DFT results

With r2SCAN, we obtain for CuZn3InS5 (P1) a shear modulus of 32 GPa and a Young's modulus of 84 GPa.
With HSE06, we obtain for MgCdSe2 (P-4m2) a theoretical least direct gap of 2.50 eV.
With r2SCAN, we obtain for cubic Heusler Ni₂MnGa a root-mean-square Fermi velocity of 4.94 10⁵ m/s, a plasma frequency along a of 6.73 eV, a plasma frequency along b of 6.73 eV and a plasma frequency along c of 6.73 eV.
With r2SCAN, we obtain for PdTlAs (C2/m) (remark: with spin-orbit coupling) an energy above competing phases of 46 meV/atom.
With r2SCAN, we obtain for a dilute F solute in Ta₂V₃C₄ (C2/m) a heat of solution of F on C's site of -2.78 eV, a heat of solution of F on C's site at saturation of 1.51 eV and a change of volume by one atom of F on C's site of 3.6 Å³.
With HSE06, we obtain for Pd₆Ag₂S (Cmmm) a net moment of 0.0 μB per atom.
With r2SCAN, we obtain for Ba₂₄Cr₇WO₄₈ (Cm) a bulk modulus of 37 GPa.
With r2SCAN, we obtain for Mn₃WO₆ (R3̄) a gain of a non-collinear order over the lowest collinear one of 0.6 meV per magnetic atom, a gain of a non-collinear order with the crystal held of 1.0 meV per magnetic atom, a gain of a non-coplanar order over the lowest flat or collinear one of 0.0 meV per magnetic atom, a gain of the lowest order found, collinear or not, over the try's own of 0.6 meV per magnetic atom, an angle between the nearest spins that lie on no one line of 74 ° and a net moment per magnetic atom with spins free to turn of 0.00 μB.
Calculations on AgCd2AlS4 (I-42m) with r2SCAN+rVV10 yield a density of 4.41 g/cm³, an energy above competing phases of 0 meV/atom and a cohesive energy of 3.58 eV/atom.
Calculations on ZrTiTe4 (P2/m) with r2SCAN+D4 yield a net moment of 0.0 μB per atom.
With r2SCAN+rVV10, we obtain for NiTe (P42/m) a shear modulus of 12 GPa and a Young's modulus of 35 GPa.
Calculations on AcAlO₃ (Pm3̄m) with a calculation of effective masses (r2SCAN on HSE06's structure, without spin-orbit coupling) yield a mean hole mass of 1.46 mₑ, a hole mass in the lightest direction of 1.46 mₑ, a hole mass in the heaviest direction of 1.46 mₑ, a density-of-states mass of the holes of 6.66 mₑ, a holes' distance to the next band at their edge of 0.00 eV and a holes' least distance to the next band, among the states near their edge of 0.00 eV.
Measurements on MoB2 (hexagonal, P6/mmm) find a band gap of 0 eV (metallic, no gap). With r2SCAN, we obtain for rhombohedral molybdenum diboride a theoretical band gap of 0.0 eV.
With HSE06, we obtain for Ag3InF7 (Cm) a theoretical least direct gap of 0.58 eV.
Calculations on LiBaN (Pnma) with r2SCAN yield a volume of 19 Å³ per atom.
Calculations on TlFeO₃ (Pnma) with HSE06 yield a largest atomic moment of 4.01 μB, a magnetisation of 0.00 T and a lead of parallel spins over the best other order of -166 meV per magnetic atom.
Calculations on the (101) surface of ScCoSn (Pnma) with r2SCAN (remark: on (101), next to Co and Sc) yield an energy of NH3's fragments side by side in r2SCAN of -1.48 eV.
With r2SCAN, we obtain for NiBe8Si7As12P4 (P1) a density of 3.84 g/cm³, an energy above competing phases of 62 meV/atom, a cohesive energy of 3.89 eV/atom and a states at Fermi level of 0.13 per eV per atom.
With r2SCAN, we obtain for CoPd₁₅Se₃₂ (P1̄) an energy of formation of -0.3 eV per atom.
With r2SCAN, we obtain for B11 ZrAg a shear modulus of 51 GPa and a Young's modulus of 132 GPa.
Calculations on the Ba₇VO₂(O₂)₇(201̄) surface (Cm) with r2SCAN (remark: may be polar) yield a surface energy of 0.3 J/m².
Calculations on ordered TiSn₀.₁₂₅Si₀.₈₇₅ (P1̄) with r2SCAN yield an energy of formation of -0.7 eV per atom.
With r2SCAN, we obtain for Sr₈Pd₂₃HfO₃₂ (I4̄m2) a density of 7.90 g/cm³, an energy above competing phases of 55 meV/atom, a cohesive energy of 4.61 eV/atom and a states at Fermi level of 0.09 per eV per atom.
With r2SCAN+rVV10, we obtain for CuB₁₁S₁₂O₅₄ (P1) a shear modulus of 35 GPa and a Young's modulus of 81 GPa.